{"compound": "magnesium aluminate spinel", "space_group": "Fd3̄m", "system": "-3% biaxial strain in the (110) plane, other dimensions held", "method": "HSE06+BSE", "refractive index at 589 nm including excitonic effects": 1.757, "measured": "unstrained MgAl2O4 (spinel, Fd-3m): refractive index 1.719 (at 589 nm, natural mineral)"}